Simulation summary

TiIrSi2, (100) film, about 8 Å thick (on the ordered crystal's own axes) by PBEsol -> vacuum work function 4.76 eV